HSE06 on r2SCAN+rVV10 geometries predicts that Ca/Nb co-substituted Pca2₁ ZrO2 (Ca on 3.12% of cation sites, Nb on 6.25% of cation sites) (0 GPa, Zr29Nb2CaO64 quasirandom supercell, single configuration) (remark: not checked against measurements) has a computed bandgap energy (counting any defect levels) of 4.65 eV.